crystal  space group  theory  remark  formation energy [eV/atom]
MoSiGe  P3212  r2SCAN+SOC  -  -0.21
VIr  I4$_1$/amd  PET-OMAD-S (machine-learned potential)  -  -0.45
infinite-layer CaCuO$_2$  -  r2SCAN+rVV10  -  -2.05
RbBeCl3  Cmc21  AM05  doubtful: it includes the strain energy of another functional's geometry  -1.66